First-principles data

Q: What does r2SCAN give for KGaP₂S₇ [No. 5]?
A: The average QTAIM atomic volume of K is 23.4 Å³, the average QTAIM atomic volume of Ga is 10.6 Å³, the average QTAIM atomic volume of P is 10.3 Å³ and the average QTAIM atomic volume of S is 30.0 Å³.